Simulation summary

Crystal, Symmetry, Case, Method, Result
Ir₅WTi₃Ta₃, "Cmm2, #35", under 2.5 GPa, HSE06, density of states within about 0.4 eV of the Fermi level 0.407 states/eV per atom
RbTe, "P6̄2m, #189", -, HSE06, mean electron effective mass 0.27 electron masses